According to DFT-r2SCAN, a (101̄1)-oriented Zr₃O₂ surface (R3̄c, No. 167) (11.5 Å film) has an average nearest-neighbor distance ⟨d_NN⟩ of 2.199 Å, a slab thickness d between the centres of the outermost atoms of 10.44 Å and a minimum atomic pair distance r_min of 2.093 Å. According to DFT-HSE06, a (101)-oriented Ca₃Ga₂O₆ surface (I4/mmm, No. 139) (7.4 Å film) has an average nearest-neighbor distance ⟨d_NN⟩ of 1.993 Å, a slab thickness d between the centres of the outermost atoms of 7.018 Å and a minimum atomic pair distance r_min of 1.824 Å. According to DFT-r2SCAN, the (100) surface of Pd8InAl2 (C2/m) (19.3 Å film) has an average nearest-neighbor distance ⟨d_NN⟩ of 2.544 Å, a slab thickness d between the centres of the outermost atoms of 17.89 Å and a minimum atomic pair distance r_min of 2.414 Å. According to DFT-PBEsol, a (101̄1)-oriented MnFe₆Ge₆ surface (P6/mmm, No. 191) (3.8 Å film) has an average nearest-neighbor distance ⟨d_NN⟩ of 2.346 Å, a slab thickness d between the centres of the outermost atoms of 4.245 Å and a minimum atomic pair distance r_min of 2.302 Å. At the HSE06+D3 level, an ultrathin sheet of Pb₂CdI₆ (P3̄1m, No. 162) (1 layer) shows an average nearest-neighbor distance ⟨d_NN⟩ of 3.074 Å, a height difference Δz between the highest and lowest atoms of 3.586 Å and a lattice parameter a of 7.822 Å. At the DFT-r2SCAN level, the (010) surface of Mo2Co3Si4 (Imm2) (11.6 Å film) shows an average nearest-neighbor distance ⟨d_NN⟩ of 2.292 Å, a slab thickness d between the centres of the outermost atoms of 9.691 Å and a minimum atomic pair distance r_min of 2.198 Å. At the DFT-PBEsol level, a (110)-cut slab of NbMnCoGa (about 10 Å thick, with Ni for the outermost Co) shows an average nearest-neighbor distance ⟨d_NN⟩ of 2.495 Å, a height difference Δz between the highest and lowest atoms of 8.519 Å and a separation between a replacement atom and the closest atom in the rest of the thin film of 2.461 Å. According to DFT-r2SCAN, a (101)-oriented Nb₂Rh surface (I4/mcm, No. 140) (8.0 Å film) has an average nearest-neighbor distance ⟨d_NN⟩ of 2.599 Å, a slab thickness d between the centres of the outermost atoms of 6.316 Å and a minimum atomic pair distance r_min of 2.531 Å. According to DFT-r2SCAN, a (110)-oriented VIr₈ surface (I4/mmm, No. 139) (11.4 Å film) has an average nearest-neighbor distance ⟨d_NN⟩ of 2.621 Å, a slab thickness d between the centres of the outermost atoms of 9.355 Å and a minimum atomic pair distance r_min of 2.584 Å. At the DFT-r2SCAN level, a (100)-oriented YbMgGe surface (Pnma, No. 62) (7.2 Å film) shows an average nearest-neighbor distance ⟨d_NN⟩ of 2.835 Å, a slab thickness d between the centres of the outermost atoms of 6.544 Å and a minimum atomic pair distance r_min of 2.708 Å. At the DFT-HSE06 level, a (112̄0)-oriented ScIn₃GaN₅ surface (R3m, No. 160) (3.4 Å film) shows an average nearest-neighbor distance ⟨d_NN⟩ of 1.952 Å, a slab thickness d between the centres of the outermost atoms of 2.004 Å and a minimum atomic pair distance r_min of 1.828 Å. At the DFT-PBEsol level, a (110)-cut slab of PtPdTe₄ (about 12 Å thick (on the ordered crystal's own axes), with Se for the outermost Te) shows an average nearest-neighbor distance ⟨d_NN⟩ of 2.589 Å, a height difference Δz between the highest and lowest atoms of 10.78 Å and a separation between a replacement atom and the closest atom in the rest of the thin film of 2.405 Å.